We ran strained cells' stresses (r²SCAN+rVV10) on BeTe (F-43m) and found that its longitudinal modulus, as AMSET was given it is 118 GPa.
When sulvanite-type copper tantalum selenide is calculated with strained cells' stresses (r²SCAN+rVV10), the longitudinal modulus, as AMSET was given it is 76 GPa.